[r²SCAN+rVV10] antipolar o-HfO₂ (Pbca) with Ce substituted at 6.25% of the cation sites, 0% biaxial strain relative to the polar phase's (111) plane, lowest-energy orientation for this phase, one Hf₃₀Ce₂O₆₄ SQS cell (remark: not checked against measurements): shortest pseudocubic lattice parameter = 5.034 angstrom, middle pseudocubic lattice parameter = 5.072 angstrom, largest pseudocubic lattice parameter = 5.240 angstrom
[one-shot HSE06 on r²SCAN+rVV10 orbitals and geometries] free-standing HfO₂ slab (parent phase: monoclinic P21/c, orientation: (1̄01), cation layers: 8), 1 O replaced by 2 Cl apiece on each surface per 35 Å² cell (remark: not checked against measurements; the k-mesh can miss a band edge): electron affinity E_vac − EC (bulk EC, avg. of both faces) = 3.97 eV
[HISS] near-interface O vacancy with 2 incorporated H atoms in an amorphous Al₂O₃/bixbyite In₂O₃(001) stack, in bixbyite In₂O₃, 7.3 Å from interface 1 (remark: one site in one model; the passivant doesn't stay bonded at the defect; an unsure charge correction; not checked against measurements): binding energy (positive if bound) relative to 2 free H atoms (Fermi level at the VBM of bixbyite In2O3) = 10.74 eV, binding energy (positive if bound) relative to 2 free H atoms (Fermi level at mid-gap of bixbyite In2O3) = 7.19 eV
[transition-state theory on optB88-vdW//r²SCAN+rVV10] amorphous WO₃ with 4.1 × 10¹⁴ OH/cm² (model of W native oxide), reaction OH* + aniline → NHPh* + H2O, 1.46 nm² periodic slab, gas held at 10 Pa (remark: r2SCAN+rVV10 missed its lab check on sticking probabilities; an upper limit; from a constrained structure, not a true saddle; one patch of a glass that a learned potential made; with estimated vibrations): log10 of the surface reaction rate constant relative to the adsorbed state, k in s⁻¹, T = 250 °C = -4.4